Simulation summary

the product complex of the gas-phase abstraction NbH3Cp2 + O → NbH2Cp2 + OH (in the S = 1 spin state) was studied in ωB97M-V//ωB97X-D3(BJ) (remark: not checked against measurements), where its H_rel (298 K, separated reactants as zero) equals -205.6 kJ/mol.